H interstitial near the Si(001) interface with HfSiO4, 7.9 Å into the Si from interface 2, the lower (001) face of Si against HfSiO4, bonded to 2 Si at charge +1, bonded to 1 Si at charge -1
functional: DFT-HSE06
remark: one site in one model; shallow levels aren't counted
stable charge state at the Si VBM: 1 e
q at E_F = E_CBM of Si: -1 e

N_Si near the SiO2/Si(001) interface, 8.9 Å into the Si from interface 1, at a site bonded to 4 Si
functional: HISS
remark: one site in one model; shallow levels aren't counted
stable charge state at the Si VBM: 1 e
q at E_F = E_CBM of Si: -1 e

Si monovacancy near the interface between Si2N2O and Si(001), 3.5 Å into the Si from interface 2, at a site bonded to 4 Si
functional: DFT-HSE06
remark: one site in one model; shallow levels aren't counted; a nearby site is lower; a lower state of another sort isn't counted; includes a wider rearrangement of the stack; the carrier is trapped on other atoms nearby; its rebonding leaves an atom further out short of a bond
stable charge state at the Si VBM: 1 e
q at E_F = E_CBM of Si: -2 e